Simulation summary

Compound & Space group & Method & Long-wavelength index of refraction & Optical permittivity ε$_{opt}$ & Refractive index n (λ = 589 nm) & Long-wavelength birefringence & Birefringence at 589 nm & Abbe no. \\
\hline
monoclinic K$_5$LiBr$_6$ & C2/m & r2SCAN+rVV10 shifted to the HSE06 gap & 1.64 & 2.69 & 1.66 & 0.000 & 0.000 & 38 \\
trigonal BaHgPaBr$_6$ & P$\bar{3}$1c & r2SCAN+rVV10 shifted to the HSE06 gap & 1.78 & 3.17 & 1.82 & 0.023 & 0.025 & 24 \\